DFT results

Within BEEF-vdW, LaAlSi<sub>2</sub> (P-3m1, no. 164) is found to have a density of states within about 0.2 eV of the Fermi level of 0.324 states/eV per atom.
The (11-20) facet of BaIrIn<sub>2</sub> (R3m, no. 160) (film thickness 4.7 Å) was studied in HSE06, where its density of states within about 0.2 eV of the Fermi level equals 0.670 states/eV per atom.
Within r2SCAN+D3(BJ)-ATM, PdAu<sub>2</sub>Sn<sub>4</sub> (C2/m, no. 12) is found to have a density of states within about 0.2 eV of the Fermi level of 0.325 states/eV per atom.
Within PBEsol, the (101) facet of Hf<sub>5</sub>Te<sub>4</sub> (I4/m, no. 87) (film thickness 10.5 Å) is found to have a density of states within about 0.2 eV of the Fermi level of 0.696 states/eV per atom.